Computed values

ZrTi6N7 (R-3m), F substituting for N (site 1 of 4), 14.3% F / r2SCAN / density of states within about 0.4 eV of the Fermi level 0.471 states/eV per atom
InGaSe2 (Pmma), Tl on the In site, 1 in 8 / vdW-DF-C09 (remark: doubtful: it includes the strain energy of another functional's geometry) / substitution energy 0.72 eV